Q: What does DFT-LDA give for the (100) surface of RuO2 (space group P42/mnm) (11.2 Å film)?
A: The density of electronic states g(E) within roughly 0.2 eV on either side of the Fermi level is 0.626 states/eV per atom.

Q: What does r2SCAN meta-GGA give for the (1 0 0) surface of Ir₈Cu (space group I4/mmm, #139) (4.0 Å thick layer)?
A: The density of electronic states g(E) within roughly 0.2 eV on either side of the Fermi level is 1.111 states/eV per atom.

Q: What does vdW-DF3-opt1 give for the (1 1 0) surface of RuPt (space group P4/mmm, #123) (9.5 Å thick layer)?
A: The density of electronic states g(E) within roughly 0.2 eV on either side of the Fermi level is 1.422 states/eV per atom.

Q: What does GGA-PBEsol give for the (11-20) surface of PtAgCu5Al (space group R3m) (10.4 Å film)?
A: The density of electronic states g(E) within roughly 0.2 eV on either side of the Fermi level is 0.355 states/eV per atom.